DFT results

We ran MACE-MPA-0 (machine-learned potential) on LiInTe₂ (R3m, rhombohedral) and found that its bulk modulus B is 23 GPa.